Q: What does RPBE ΔSCF on r²SCAN+rVV10 geometries give for a surface Ru atom (bonded to H and 9 Ru, and to C of the adsorbate; level with the adsorbate-free surface's top heavy atom; one of 4 alike) beside intact adsorbed RuCp2 on adsorbate-free Ru (0001) facet (areal coverage of 0.99 per square nanometer) (remark: its lab check passed, but had no case like this; partly dissociated, with a bond stretched by over 18%; at best metastable, as a reacted form is lower)?
A: The Ru 3d5/2 binding energy (referenced to the Fermi level, calibrated to one measured line) is 279.77 eV and the XPS chemical shift of Ru 3d5/2 from the substrate component is -0.22 eV.